Calculated properties

Crystal; Symmetry; System; Method; Remark; Result
Q³ α-cristobalite SiO2(101) surface (4.9 SiOH nm⁻²); -; "band of the rock of CH3 bonded to Si (the highest in wavenumber of 3 such; 3 modes per cell) at the reacting site before the step O-SiMe3* + ZrCl4 → O-ZrCl3* + SiMe3Cl (earlier: SiMe3(NMe2) binds at O-H and loses NMe2 as HNMe2), 1.6 nm² cell"; PBEsol; "not checked against measurements; rough, from few k-points"; integrated IR absorption intensity per cell, summed over both in-plane polarisations 370 km/mol
clean (010) surface of β-Ga2O3; -; "Cl atom (in Cl3Zr; bonded to Zr) of reacted ZrCl4 (split into Cl3Zr (on Ga and O) and Cl (on Ga)), coverage 0.73 per nm²"; HSE06 ΔSCF on r2SCAN+rVV10 geometries; "its lab check passed, but had no case like this; the surface is metastable, as it has a lower form; other products may be lower"; Cl 2p3/2 binding energy (referenced to the vacuum level of the adsorbate-free surface, calibrated to one measured line) 203.66 eV
monoclinic ZrO2; P21/c; C on O's site next to Y on Zr's site, charge 0, spin 1/2, on the O site with 3 Zr at a mean 2.09 Å, about C1 symmetry, nucleus: O with 3 Zr at 2.04 to 2.15 Å, 2.74 Å from the atom with the most spin; r2SCAN on HSE06 geometries; -; spin density integrated over the atom's Voronoi cell 0.032 electrons
3C-SiC; F-43m, #216; aluminum-vacancy pair (Al_{Si}–V_{C}), 3C polytype, charge 0, spin 1/2, about Cs symmetry, nucleus: Al with 3 C at 1.96 to 1.97 Å, part of the defect, 3.1 Å from the atom with the most spin; PBEsol on HSE06 geometries; "another electronic state than HSE06's; the isotropic part lacks core polarization"; "isotropic component of the aluminum-27 hyperfine interaction -0.64 MHz; ²⁷Al anisotropic hyperfine constant b (A∥ = a + 2b) -0.24 MHz"
RhCl(PF3)2* + B* → Rh(PF3)2* + BCl* step on the (100) surface of Rh; -; -; optB88-vdW//rev-vdW-DF2; "the same calculation in rev-vdW-DF2 missed its lab check; a bond is so stretched that an adsorbate may be little more than its pieces; the barrier may be far too high, as the path may not begin at the reactant's lowest pose"; E_act vs. separately adsorbed reactants 0.91 eV
aqueous equilibrium [Pt(SO4)(H2O)3] + SO4²⁻ ⇌ [Pt(SO4)2(H2O)2]²⁻ + H2O; -; ligand, in any protonation state: sulfate; PBE0-D3(BJ)/SMD//B3LYP-D4 with 12 explicit outer waters; "the same calculation in ωB97M-V/SMD missed its lab check; the method's mean absolute error on like measurements is 3.3 log units"; common logarithm of the equilibrium binding constant at 25 °C 2.6
amorphous In-Ga oxide (In:Ga = 1:5); -; O atom (bonded to 1 In and 2 Ga at 1.83 to 2.20 Å), defect-free, quenched sample 7; r2SCAN; "such values missed their lab check; a learned potential made the glass"; "¹⁷O quadrupole coupling constant (C_Q) 4.67 MHz; electric field gradient asymmetry parameter 0.55"
pre-reaction complex of the gas-phase protolysis MoO2Br2 + CH3CH2OH → MoO2(CH3CH2O)Br + HBr; -; singlet; ωB97X-D3(BJ); -; "H–Br distance (bond formed in the reaction) 2.63 Å; H-Br Mayer bond order (bond formed by the reaction) 0.00"
HfZrO4; Pc; Sc on Hf's site next to Si on Hf's site, polar orthorhombic phase, Hf and Zr in alternate (001) planes, charge 0, spin 1/2, about C1 symmetry, nucleus: Si with 6 O at 1.76 to 1.88 Å, part of the defect, 1.76 Å from the atom with the most spin; HSE06; "a lower, rearranged state exists; the isotropic part lacks core polarization"; "²⁹Si isotropic hyperfine coupling constant 33.7 MHz; ²⁹Si dipolar hyperfine coupling T (A∥ = a_iso + 2T) -0.71 MHz"
gas-phase ligand exchange Cu(acac)2 + SiH(CH3)3 → CuH(acac) + Si(CH3)3(OC(CH3)(CHC(CH3)(O))); -; acac: acetylacetonate; ωB97X-D3(BJ); -; "ΔS_r(T = 298 K, P = 1 bar) 39.0 J/(mol K); change in zero-point energy on reaction -4.0 kJ/mol"
CH3CCHC* → CH2CCHC* + H* on Al/Ru-terminated RuAl(110); -; -; harmonic transition-state theory on rev-vdW-DF2; this method missed its lab check on barriers; "log10 of the forward rate constant in s⁻¹ at 200 °C 10.1; log10 of the forward rate constant in s⁻¹ at 300 °C 10.5; log10 of the forward rate constant in s⁻¹ at 400 °C 10.8; common logarithm of the rate constant of the back reaction in s⁻¹ per site, at 300 °C and unit coverages 8.2"
the gas-phase ligand exchange WO2Cl2 + SiH2I2 → WO2ClI + SiH2ClI; -; -; transition-state theory with Eckart tunneling on ωB97M-V//ωB97X-D3(BJ); not checked against measurements; "log₁₀ reaction probability per collision (100 °C, high-pressure limit) -19.4; log₁₀ reaction probability per collision (200 °C, high-pressure limit) -16.5; log₁₀ reaction probability per collision (300 °C, high-pressure limit) -14.7; log₁₀ reaction probability per collision (400 °C, high-pressure limit) -13.4"